Computed values

When tetragonal AuCu2Ag (P4/mmm) is calculated with DFT (PBEsol), the mean atomic volume is 14.1 A^3/atom. When monoclinic InGa2AlAs4 (C2) is calculated with r²SCAN+rVV10, the mean atomic volume is 23.8 A^3/atom. When the (101) surface of V2Pt3Zn (P4/mmm) (10.6 Å film) is calculated with DFT (PBEsol), the work function is 4.50 eV. We ran r²SCAN+D3(BJ) on P substituting for S (next to 3 Pt) in a sheet of VPt3S2Se6 (1 in 6) and found that its calculated HOMO-LUMO gap is 0.186 eV. Measurements on CoNi3 (Fm-3m) find an ordered moment of 1.9 μB (for Co, neutron diffraction). When monoclinic CoNi3 (C2/m) is calculated with r2SCAN meta-GGA, the average DOS within approximately ±0.4 eV of the Fermi level is 1.061 states/eV per atom, the spin polarization ratio near the Fermi energy is -73.14 % and the largest local magnetic moment (spin contribution) is 1.881 Bohr magnetons. We ran DFT-LDA on rhombohedral Fe3B7O13Cl (iron chlorine boracite) (R3c) and found that its largest local magnetic moment (spin contribution) is 3.277 Bohr magnetons. When the Cd_{Ta} defect (3-fold site) in Ta3AlC2 MAX phase (1/24 substitution) is calculated with r2SCAN meta-GGA, the average DOS within approximately ±0.4 eV of the Fermi level is 0.223 states/eV per atom. We ran HSE06 hybrid DFT on MgPtPd4 (Cmmm) and found that its calculated E_gap is 0.00 eV. We ran r²SCAN+rVV10 on Cr substituting for V in MoVSe2Te2 (P3m1) (1 in 4) and found that its average DOS within approximately ±0.4 eV of the Fermi level is 0.225 states/eV per atom, its spin polarization ratio near the Fermi energy is 50.54 %, its total spin magnetic moment of the cell is 5.001 Bohr magnetons and its largest local magnetic moment (spin contribution) is 2.609 Bohr magnetons. When the Cu_{i}× defect in monoclinic La5YSb6 (C2/m) (36-atom supercell) is calculated with r2SCAN meta-GGA, the largest host-atom relaxation distance is 0.164 Å. We ran DFT (PBEsol) on monoclinic Sc6Te3SeS2 (C2/m) and found that its ΔHf is -1.57 eV per atom. We ran HSE06 hybrid DFT on the hexagonal Sc3GaO (10-10) surface (P6_3/mmc) (21.0-Å-thick slab) and found that its work function is 3.95 eV.